## a free-standing (101) film of 5 cation layers cut from tetragonal (P42/nmc) Hf0.5Zr0.5O2, indexed on a 3.6 × 3.6 × 5.2 Å cell, Hf and Zr in alternate planes, with 1 HCl taken up on each face per 45 Å² cell
r2SCAN+rVV10 results
remark: not checked against measurements
longitudinal surface stress along the 7.16 Å edge of the surface cell (negative if compressive): 2.55 N/m
transverse surface stress (90° to the 7.16 Å cell axis, tensile > 0): 3.79 N/m
shear surface stress along the 7.16 Å cell edge (absolute value): 0.16 N/m